Calculated properties

CH$_{3}$NC(CH$_{3}$)NC on the Al/Ni-terminated (110) surface of NiAl | rev-vdW-DF2 | d(C_ads–Ni_surf), shortest: 1.93 Å | d(C_ads–Al_surf), shortest: 2.13 Å | d(N_ads–Al_surf), shortest: 1.95 Å | longest C–N bond in the adsorbed species: 1.46 Å | intramolecular C–C bond length of the adsorbed species: 1.50 Å
CH$_{3}$N(C)CH_ads on nickel (111) | rev-vdW-DF2 | d(C_ads–Ni_surf), shortest: 1.82 Å | d(N_ads–Ni_surf), shortest: 2.21 Å | longest C–N bond in the adsorbed species: 1.47 Å | C–H bond length in the adsorbate: 1.10 Å
CH3N(CH)CH2 adsorbed on Ni-terminated δ-Ni2Si(100) (axes b < a < c) | rev-vdW-DF2 | d(C_ads–Ni_surf), shortest: 1.86 Å | longest C–N bond in the adsorbed species: 1.47 Å